GaN, Cd(Ga) center, charge 0, spin 1/2, about Cs symmetry, nucleus: Cd with 4 N at 2.14 to 2.26 Å, part of the defect, 2.26 Å from the atom with the most spin by HSE06 (remark: the isotropic part lacks core polarization) => ¹¹¹Cd isotropic hyperfine coupling constant 421 MHz, anisotropic ¹¹¹Cd hyperfine coupling constant b (A∥ = a + 2b) -47.5 MHz